Calculated properties

1. Sc₂ZrGa₂ [P4/mbm]: r2SCAN magnetisation 0.23 T, spin polarisation at Fermi level -3 %
2. Cs2Mn3S4 [C222]: r2SCAN+rVV10 magnetisation 0.25 T
3. BaNi₅As₂ [Immm]: r2SCAN magnetisation 0.096 T, spin polarisation at Fermi level -10 %
4. NTe₂O₇ [Pnma]: r2SCAN+rVV10 magnetisation 0.081 T, spin polarisation at Fermi level -88 %
5. NiPt₃ [P4/mmm]: r2SCAN magnetisation 0.41 T, spin polarisation at Fermi level -36 %
6. ThPu2N4 [Cmcm]: r2SCAN magnetisation 0.87 T, spin polarisation at Fermi level 100 %
7. Zn₂Fe₃CrO₈ [R3̄m]: r2SCAN+U magnetisation 0.94 T
8. Cs₂TlYbF₆ [Fm3̄m]: r2SCAN magnetisation 0.053 T